With r2SCAN, we obtain for PbSi2Ge3 [Imm2] (remark: doubtful: it includes the strain energy of another functional's geometry) an enthalpy of formation of 0.13 eV per atom.
With PBEsol, we obtain for a (11-20) slab of wurtzite silicon carbide (hydrogen-terminated film, 9.3 Å thick) an ionization energy of 5.06 eV.
Calculations on mercury substituting for aluminum (Hg_Al) in CuAlSi2O6 [C2/c] (1 in every 4 substituted) with PBEsol (remark: doubtful: the moment doesn't fit the electron count, so bands are partly filled on this k-mesh) yield a theoretical widest band gap in the vicinity of the Fermi level of 1.902 eV and a theoretical gap between the highest occupied and lowest unoccupied levels of 0.000 eV.
Calculations on nitrogen substituting for sulfur (N_S) in Mg4SSeTe2 [Amm2] (1 in every 4 substituted) with PBE yield a theoretical widest band gap in the vicinity of the Fermi level of 1.374 eV and a theoretical gap between the highest occupied and lowest unoccupied levels of 0.000 eV.
Calculations on a neutral hydrogen interstitial defect (H_i) in ordered Sn0.75Si0.25C [P-43m] (32-atom simulation cell) with PBEsol yield a maximum change in position of a host atom of 0.164 Å.
With PBE, we obtain for Be6P2BiAs [Fmm2] a theoretical density of 4.389 g/cm³, a mean nearest-neighbor separation of 2.264 Å, a lattice parameter a of 7.321 Å, a lattice constant b of 7.545 Å, a lattice constant c of 10.96 Å and an average nearest-neighbor distance around As (CN = 6) of 2.274 Å.
Calculations on ordered ZrSi1.5Ge2.5 [I-4m2] with PBE yield an electronic density of states near the Fermi level (within about 0.4 eV) of 0.523 states/eV per atom.
Calculations on a neutral Al vacancy (site 2 of 2) in ScInAl2N4 [P3m1] (32-atom cell) with vdW-DF-C09 yield a theoretical gap between the highest occupied and lowest unoccupied levels of 0.000 eV.
Calculations on a (100) slab of In3PAsSb [Imm2] (slab thickness = 8.9 Å) with PBE yield a CBM depth below vacuum of 4.12 eV.
Calculations on a (010) slab of ordered Sn0.5Si0.5O2 [Cmmm] (slab thickness = 12.9 Å) with LDA yield a CBM depth below vacuum of 6.02 eV.
Calculations on HgZnSeSO8 [Pm] with PBEsol yield an enthalpy of formation of -1.02 eV per atom.
With PBEsol, we obtain for HfTiGe2Si2 [F222] an electronic density of states near the Fermi level (within about 0.2 eV) of 0.348 states/eV per atom.
Calculations on gallium substituting for tin (Ga_Sn) in ZrSnSe4 [P2/m] (biaxial strain: -3%, strain plane: (100) ({0001} in the hexagonal basis), doping level: 1 in 4) with PBE+D3(BJ) (remark: doubtful) yield an electronic density of states near the Fermi level (within about 0.4 eV) of 0.284 states/eV per atom.
Calculations on a sheet of SnPtSe4 [C2/m] (number of layers: 1) with PBE+D3(BJ) yield an ionization energy of 5.44 eV.
With revTPSS, we obtain for Pb6TeS2Se3 [Cm] an enthalpy of formation of -0.48 eV per atom.
With RPBE, we obtain for the (10-10) surface of wurtzite AlN [P63mc] (5.4 Å film) (remark: doubtful: it includes the strain energy of another functional's geometry) a γ_surf of 1.89 J m-2.
With SCAN, we obtain for germanium substituting for nitrogen (Ge_N) in willemite-II silicon nitride [I-43d] (1 in every 16 substituted) a cell spin magnetic moment of 1 μ_B and a largest on-site spin moment of 0.312 μ_B.
Experiment gives Al2O3 (amorphous) an electron affinity of 3 eV. Calculations on a (100) slab of theta-alumina (slab thickness = 11.6 Å) with HSE06@PBE yield a CBM depth below vacuum of 2.30 eV.
With PBEsol, we obtain for a neutral yttrium vacancy defect (v_Y) in Y2AlSi2 [C2/m] (35-atom supercell at +1.5% (001) epitaxial strain) an average nearest-neighbor outward relaxation at the defect site of -0.009 Å and a maximum change in position of a host atom of 0.130 Å.
Calculations on ordered In0.5Ga0.5Se [R3m] with HSE06 yield a theoretical widest band gap in the vicinity of the Fermi level of 1.109 eV and a theoretical gap between the highest occupied and lowest unoccupied levels of 1.109 eV.
Calculations on the (010) surface of M-YTaO4 [C2/c] (16.6 Å film) with PBE yield a CBM depth below vacuum of 3.54 eV.
Calculations on a (11-20) slab of Cr2SbTe [P-6m2] (slab thickness = 8.0 Å) with LDA (remark: doubtful: it includes the strain energy of another functional's geometry) yield a γ_surf of 1.05 J m-2.
With PBE, we obtain for ordered Ge0.5Si0.5O2 [Pmmm] a theoretical energy band gap of 2.98 eV.
Calculations on ZnSc2O4 spinel with PBEsol yield a mh* (harmonic average over directions) of 0.930 m_0.
Calculations on L12 NbCo3 with SevenNet-l3i5 (machine-learned potential) yield an atomic volume of 12.2 Å3/atom.
With PBE, we obtain for a neutral phosphorus vacancy defect (v_P) in InAlPSb [R3m] (28-atom simulation cell) (remark: doubtful) a cell spin magnetic moment of 0.234 μ_B and a largest on-site spin moment of 0.018 μ_B.
With LDA, we obtain for a neutral cobalt vacancy defect (v_Co) (next to 6 Co, 1 Ge and 6 Si) in ordered CoGe0.25Si0.75 [R3] (32-atom simulation cell) an average nearest-neighbor outward relaxation at the defect site of -0.029 Å and a maximum change in position of a host atom of 0.107 Å.
Calculations on a (010) slab of Ge2N2O [Cmc21] (slab thickness = 5.8 Å) with PBEsol yield an ionization energy of 6.46 eV.
With PBE, we obtain for phosphorus substituting for oxygen (P_O) (next to 2 Nb) in ZrNbO4 [P-4m2] (1 in every 16 substituted) an electronic density of states near the Fermi level (within about 0.4 eV) of 0.279 states/eV per atom.
Calculations on titanium substituting for chromium (Ti_Cr) in spinel cadmium chromium selenide [Fd-3m] (dopant: Ti, 12.5%) with r2SCAN yield a lattice parameter a of 10.84 Å, a mean dopant–neighbour distance over the 6 closest atoms of 2.607 Å and a volumetric strain based on volume per atom of 0.889 %.
With r2SCAN, we obtain for a sheet of In2GaSe3 [P1] (number of layers: 1) (remark: doubtful: it includes the strain energy of another functional's geometry) an enthalpy of formation of -0.66 eV per atom.
With optB88-vdW, we obtain for the (001) surface of LaNbO4 [I41/a] (5.8 Å film) (remark: doubtful: it includes the strain energy of another functional's geometry) a γ_surf of 0.93 J m-2.